Computed values

- Mn4La2Ba2O11 [Cmmm, #65]: r2SCAN+U linear pressure coefficient of E_g -9.9 meV/GPa, calculated change in band gap per unit volumetric strain 1.43 eV, calculated direct-gap volume deformation potential a_V -0.35 eV, d ln μ/d ln V of the magnetic moment μ 0.21, hydrostatic bulk modulus 145 GPa